First-principles data

At the rev-vdW-DF2 level, H₂ adsorbed on Al/Cu-terminated η2-CuAl (001) (b < c < a axis convention) shows a hydrogen–hydrogen bond length in the adsorbate of 0.75 Å.
At the DFT-HSE06 level, titanium-site iron in anatase titanium dioxide [#141] (spin state with total moment 4 μB for defect charge 0 and 5 μB for defect charge -1) (remark: the host also self-traps holes; such barriers missed their lab check, and real ones can be far lower) shows a hole capture barrier Eb (classical, CCD, initial charge state q = -1) of 0.00 eV and a Marcus barrier for valence-band hole capture by the -1 charge state of 0.00 eV.
At the DFT-HSE06 level, an In atom (bonded to 5 O at 2.05 to 2.36 Å; 3.3 Å from the defect's centre; 0.4 Å into the amorphous In3GaZn2O8 from the interface) at C on O's site with added H (charge +7; 0.6 Å into the amorphous In3GaZn2O8 from the interface) in a stack of amorphous Al2O3 on amorphous In3GaZn2O8 (remark: one small model of the interface; includes a wider rearrangement of the stack; an unsure alignment; atoms move off their sites) shows an In IAO charge (ground state) of 1.32 e.
At the PBE0-D3(BJ)/SMD//B3LYP-D4 level, Hf–O bond cleavage in HfF₃-OHf(OH)₃ (a cluster model of HfO₂) by HF together with H₃O⁺ in aqueous solution (via initial addition of the incoming ligand to the metal, 1 M etchant as a preformed complex, 3 added explicit waters) (remark: this method missed its lab check; the change with temperature is unreliable; the metal has fewer neighbors than in many solids, so may react far more easily than its film; the metal may hold too few waters; ωB97M-V's barriers on metals are below measured ones; forms with a further bridge, which can be much lower, were left out) shows a lg(k/s⁻¹) per bond from Eyring theory at 80 °C and c(preassociated etchant) = 1 mol/L of 5.7.
At the LDA on r2SCAN+rVV10 geometries level, a free-standing rutile (P42/mnm) GeO₂(110) slab with 6 cation layers (Y-doped on Ge sites in a 2×1 cell, 2 Y and 1 O vacancy per 36 Å² cell, bare, dopants in the outermost cation layer) (remark: the same calculation in r2SCAN+rVV10 missed its lab check) shows an E_seg (vs. film center, negative = favorable) of -1.515 eV per Y.
According to binary-encounter-Bethe (BEB) theory on Hartree-Fock orbitals with an ωB97M-V threshold, gaseous BF3(thf) (name: trifluoro(tetrahydrofuran)boron) (remark: this method missed its lab check) has a total electron ionization (EI) cross-section maximum of 14.3 Å².
At the ωB97X-D3(BJ) level, gaseous WCl5(NHtBu) (name: (tert-butylamido)pentachlorotungsten) shows a minimum W–Cl distance between central atom and ligand of 2.270 Å, a longest center-to-ligand W–Cl distance of 2.306 Å, a W–N interatomic distance of 1.916 Å, a smallest chlorine–tungsten–chlorine angle of 86 degrees, a widest Cl–W–Cl angle of 174 degrees and a smallest angle between W–Cl and W–N bonds at the same W atom of 82 degrees.
At the DD-r2SCAN level, Cr on Ti's site in tetragonal SrTiO3 [I4/mcm] (net spin 0 μB at charge +2 and 1 μB at charge +1) (remark: the same atoms are lower as another defect; depends on the cell's size; the host itself traps this carrier about as well; may include a distortion of the host itself) shows an ε(2+/+) − Ev of 0.67 eV and an Ec − ε(2+/+) of 3.08 eV.